First-principles data

formula & symmetry & theory & remark & result \\
\hline
orthorhombic ScCuSn & Pnma, no. 62 & DFT (PBEsol) & - & density 6.81 g/cc; density of states at the Fermi energy 0.53 per eV per atom \\
monoclinic Sr₂RhTaO₆ & P2₁/c, no. 14 & r2SCAN+rVV10 & - & calculated band gap 1.68 eV \\
orthorhombic AcOSe & Cmce, no. 64 & PET-OMat, on slabs that it relaxed and DFT didn't & - & average surface energy of the equilibrium crystal shape from slabs relaxed only with a machine-learning potential 0.50 J m-2; surface area contribution of the main facet family to the equilibrium morphology (slabs optimised with an ML potential alone) 69 %; equilibrium morphology flatness (slabs optimized with a machine-learning force field alone) 1.45; elongation of the equilibrium crystal habit, based on surface slabs optimised with a machine-learned potential alone 1.01; sphericity Ψ of the Wulff construction from MLIP-relaxed slabs without DFT relaxation 0.90 \\
4H-BN (thickness 10 µm, doping 2e15 cm⁻³) & - & VASP (PBE) & an upper limit & log10(J_tunnel) at V_BR -20 A/cm² \\
Ir/Rh/Pt(111) (ε = +2%) & - & RPBE with the computational hydrogen electrode & - & ORR overpotential η_ORR 1.08 V \\
surface with NC–Si(O)–Si–H dimers under +1% strain & - & VASP (PBE, half hole) & - & right-atom Si 2p core level shift -0.09 eV \\
cubic LiMg₂MnH₆ & Fm-3m, no. 225 & r2SCAN meta-GGA & - & density 2.65 g/cc; energy relative to competing phases 44 meV per atom; crystal binding energy relative to isolated atoms 2.48 eV atom⁻¹ \\
crystal of silicon grown at 1200 °C with aluminum impurities at a density of 10^18.5 cm⁻³ & - & VASP (PBEsol) & in holes, at the solubility limit & log₁₀ of the upper limit on doping in cm⁻³ 19.68 \\
Te in a 3 µm thick Si layer doped to 6 × 10¹⁴ cm⁻³ & - & PBE plus HSE06's difference at one k-point, with HSE06 band edges & - & last level's depth below the conduction band minimum 0.210 eV \\
ZnTe, doped with 10^16.8 cm⁻³ P, grown at 485 °C with anion share 0.42 & - & our DFT code (r2SCAN) & - & base-10 logarithm of the hole concentration per cm³ 16.83; acceptor binding energy 0.0447 eV; supersaturation (μ − μ_sat) -0.755 eV \\
MoS2: monolayer MoS2 with 1 H added and 3 Mo removed, structure 7ae2af & - & our DFT code (PBEsol) & - & energy relative to the starting structure -2.20 eV \\
Th2CN & R-3m & DFT (PBE) & - & density 11.06 g/cc; energy relative to competing phases -11 meV per atom; crystal binding energy relative to isolated atoms 7.36 eV atom⁻¹; density of states at the Fermi energy 0.34 per eV per atom \\